DFT results

According to r²SCAN, harmonic, Ac<sub>2</sub>HgIn (space group Pmma, #51) has a min ω<sub>opt</sub>(Γ) (r2SCAN, < 0 if imaginary) of 17 1/cm, a maximum Γ-point phonon frequency ω<sub>max</sub> (r²SCAN, no non-analytic term correction) of 118 1/cm, a min. cell-doubling phonon freq. (r2SCAN, imaginary as negative) of 7 1/cm, a max. imag. phonon freq. (r2SCAN, listed as negative, 0 if none) of 0 1/cm, a maximum phonon frequency (r2SCAN) of 118 1/cm and a first moment of the normalized r2SCAN phonon density of states of 59 1/cm.